DFT results

compound & case & theory & remark & ²H quadrupole coupling constant C_Q [MHz] & EFG asymmetry parameter η \\
\hline
amorphous gallium zinc oxide with an atomic Ga:Zn ratio of 5:1 & H atom (neighbours Ga at 1.66 Å (which has 3 O), Ga at 1.73 Å (3 O); nearest O at 2.72 and 2.73 Å) at an O vacancy holding one H (charge +1; as H on metal; the missing O was bonded to 3 Ga; nearest metals Ga at 1.6 Å, Ga at 1.9 Å, Ga at 3.0 Å, Ga at 3.2 Å and Ga at 3.6 Å) & HSE06 on r²SCAN geometries & such values missed their lab check, which had only other elements; a learned potential made the glass; includes a lasting rearrangement of the glass & 0.100 & 0.11 \\
amorphous In-Ga-Zn-O (In:Ga:Zn = 3:2:1) & H atom (neighbours Ga at 1.69 Å (which has 4 O), In at 2.10 Å (5 O), In at 2.13 Å (4 O); nearest O at 2.34 and 2.45 Å) at interstitial H (charge -1; as H on metal; nearest metals Ga at 1.7 Å, In at 2.1 Å, In at 2.1 Å, In at 2.9 Å and Ga at 3.2 Å) & HSE06 on r²SCAN geometries & such values missed their lab check, which had only other elements; a learned potential made the glass; usually not the lowest form at this charge & 0.039 & 0.66 \\
amorphous In-Ga-Zn-O (In:Ga:Zn = 4:1:1) & H atom (neighbours In at 1.92 Å (which has 4 O), In at 2.03 Å (5 O); nearest O at 2.73 and 2.90 Å) at an O vacancy holding one H (charge +1; as H on metal; the missing O was bonded to 3 In and 1 Zn; nearest metals In at 2.2 Å, In at 2.3 Å, Zn at 2.5 Å, In at 2.6 Å and Ga at 3.3 Å) & LAK on r²SCAN geometries & such values missed their lab check, which had only other elements; a learned potential made the glass & 0.030 & 0.83 \\